{"formula": "perovskite BaTiO3", "case": "(001) film at +2% biaxial strain, space group Amm2", "xc": "r²SCAN+rVV10", "remark": "not checked against measurements", "mean distance between barium and its coordinating neighbours [Å]": 2.844, "minimum bond length around Ba [Å]": 2.763, "effective number of nearest neighbors around Ba": 11.8, "maximum barium offset with respect to its site in the ideal structure [Å]": 0.13, "mean distance between titanium and its coordinating neighbours [Å]": 1.934, "minimum bond length around Ti [Å]": 1.848}